DFT results

## SiF3* dissociation to SiF2* + F* at the (0001) surface of ruthenium
harmonic transition-state theory on optB88-vdW//rev-vdW-DF2 results
remark: the same calculation in rev-vdW-DF2 missed its lab check on barriers
log10 k_fwd (s⁻¹) at 200 °C: 1.3
log10 k_fwd (s⁻¹) at 300 °C: 3.4
log10 k_fwd (s⁻¹) at 400 °C: 4.8
log10 of the reverse rate constant in s⁻¹ at 300 °C, per site at unit coverages: 9.3

## Al(CH3)2Br* fragmentation step giving Al(CH3)Br* + CH3* on an Mo(111) slab
harmonic transition-state theory on rev-vdW-DF2 results
remark: this method missed its lab check on barriers
log10 k_fwd (s⁻¹) at 200 °C: 7.4
log10 k_fwd (s⁻¹) at 300 °C: 8.3
log10 k_fwd (s⁻¹) at 400 °C: 8.9
log10 of the reverse rate constant in s⁻¹ at 300 °C, per site at unit coverages: 8.5
common logarithm of the reaction probability per molecule striking the surface from the gas at 300 °C: 0.0